Compound & Symmetry & System & Method & Br–Al distance to the 2 nearest Al neighbors [Å] & Force constant k of the Br–Al stretch (2 nearest Al atoms) [eV/Å²] & d(Br–Al) for the 3rd–4th nearest Al atoms [Å] & Br–Al stretching force constant for the 3rd to 4th nearest Al atoms [eV/Å²] \\
\hline
alpha-Al2O3 & R-3c, No. 167 & bromine at the oxygen position, charge state +1 & GGA-PBEsol & 2.19 & 13.7 & 2.31 & 8.3 \\